DFT results

| crystal | symmetry | case | method | surface energy σ [J/m^2] |
|---|---|---|---|---|
| Co2AgAl | P-6m2 | (11-20) surface plane, 8.0 Å film | EAM (force field) | 1.41 |